Calculated properties

| compound | symmetry | case | method | remark | energy of substitution [eV] |
|---|---|---|---|---|---|
| α-P3N5 | C2/c, monoclinic | O on the N site (site 2 of 3), 1 out of 20 | HSE06 | - | 0.0 |
| PbSnS2 | R-3m | Ga substituting for Sn, 1 in 8 | PET-OMat-S (machine-learned potential) | - | 0.4 |
| Al6Ge5 | R-3c, rhombohedral | Sn on the Al site, 1 out of 24 | r²SCAN+rVV10 | - | 1.0 |
| InAlBi2 | I-42d, tetragonal | Sn on the In site, 1 out of 8 | MS2 | doubtful: it includes the strain energy of another functional's geometry | 0.4 |
| Ga5Al2As6Sb | R3m, rhombohedral | Sn on the Al site (next to 4 As), 1 out of 6 | LDA | doubtful: it includes the strain energy of another functional's geometry | 1.6 |
| pyrite PtN2 | - | Sb on the Pt site, 1 out of 16 | r2SCAN | doubtful | 2.5 |
| 4Ha-NbSe2 | - | Sn on the Nb site (site 1 of 3), 1 out of 16 | rVV10 | doubtful: the cell isn't fully relaxed | 3.3 |
| Ba4SiCl4 | C2/m, monoclinic | K on the Ba site (next to 4 Cl and 2 Si), 1 out of 12 | r²SCAN+D4 | doubtful | 1.1 |
| Ta3Nb3Co7 | R3m, rhombohedral | W on the Ta site (16-fold site), 1 out of 12 | r²SCAN+SOC | - | 0.7 |
| NiAuTe4 | P2/m | As substituting for Au, 1 in 4 | PBEsol | - | 0.2 |
| beta-Li3PO4 | - | Br on the O site (site 3 of 3), 1 out of 16 | AM05 | doubtful: it includes the strain energy of another functional's geometry | 6.0 |
| Mg2IrCuO6 | R3 | Cd substituting for Cu, 1 in 4 | r2SCAN | doubtful | -0.5 |
| Ti4AuInC2 | P-6m2, hexagonal | Pb on the In site, 1 out of 4 | PBEsol | - | 0.2 |
| Fe3Pt2Ni7 | P4/mmm | Co substituting for Ni (next to 4 Fe and 8 Ni), 1 in 28 | r2SCAN | - | 0.1 |
| TaMo3S7Se | P3m1, trigonal | P on the Se site, 1 out of 4 | r²SCAN+D3(BJ)+SOC | doubtful: it includes the strain energy of another functional's geometry | 1.4 |
| FeSi2 | Cmce, orthorhombic | Ti on the Fe site (site 2 of 2), 1 out of 8 | r2SCAN | - | 2.0 |
| NiCuAl2 | Fm-3m | Zn substituting for Cu, 1 in 8 | PBEsol | - | 0.9 |
| A15 Nb3Ir | - | Bi on the Nb site, 1 out of 24 | optB88-vdW | doubtful: it includes the strain energy of another functional's geometry | 1.9 |
| Mg2SiO4 | Cmc2_1, orthorhombic | Ru on the Mg site (4-fold site), 1 out of 12 | PBEsol | - | 6.4 |
| cubic perovskite SrTiO3 | - | Re on the Sr site, 1 out of 8 | N12 | doubtful: it includes the strain energy of another functional's geometry | 11.6 |
| UNi2Si2 | Fmmm, orthorhombic | Ge on the Si site, 1 out of 12 | MACE-MPA-0 (machine-learned potential) | - | 0.6 |
| ε-GaSe | - | Cr on the Ga site (site 1 of 2), 1 out of 16 | PET-OMat-S+D3(BJ) (machine-learned potential) | - | 1.8 |
| La2Cu2O5 | Pbam, orthorhombic | Ta on the Cu site, 1 out of 8 | r²SCAN+SOC | - | -5.5 |
| La2Pd2PAsO2 | P4mm, tetragonal | Si on the As site, 1 out of 4 | vdW-DF2 | doubtful: it includes the strain energy of another functional's geometry | 0.0 |